Computed values

When Mg3MnNi8 (R3m, no. 160) is calculated with r²SCAN with spin–orbit coupling, the anisotropy constant K is -0.024 MJ/m³ and the magnetocrystalline energy is -0.0045 meV per magnetic atom. We ran r2SCAN meta-GGA on Sc2Co3Si5 (C2/c, no. 15) and found that its mean atoms-in-molecules (AIM) basin volume for Sc is 10.5 Å^3 and its mean atoms-in-molecules (AIM) basin volume for Co is 14.1 Å^3. When BiI2Br (C2/m, no. 12) is calculated with r²SCAN+rVV10, the one-dimensional rms displacement of Bi atoms at 298 K is 0.149 Å, the one-dimensional rms displacement of I atoms at 298 K is 0.172 Å and the one-dimensional rms displacement of Br atoms at 298 K is 0.176 Å. When VCr2Mn (Immm, no. 71) is calculated with r²SCAN with spin–orbit coupling, the anisotropy constant K is 0.14 MJ/m³ and the magnetocrystalline energy is 0.011 meV per magnetic atom. When the 197Au nuclear gamma resonance (NGR) spectrum of La8CoAu2 (C2/m, no. 12) is calculated with r2SCAN meta-GGA, the ΔEQ(Au) is 2.13 mm/s, the electric field gradient Vzz at Au is 19.3 ×10²¹ V/m² and the Au-site field-gradient asymmetry parameter is 0.50. When TlCuHgS2 (P2/c, no. 13) is calculated with r²SCAN+rVV10, the Tl-site field-gradient asymmetry parameter is 0.22. We ran r²SCAN with HSE06 band edges on interstitial La in LaBiO4 (C2/c, no. 15) (remark: further charges may be stable) and found that its (3+/+) level's depth below the conduction band minimum is 0.52 eV. We ran r²SCAN+rVV10 on a MgPSe3 (0001) (R-3)/6H SiC (0001)B junction and found that its work of interfacial separation is 0.49 J/m², its d_min (film–substrate) is 2.52 Å and its interface dipole barrier is -0.92 eV.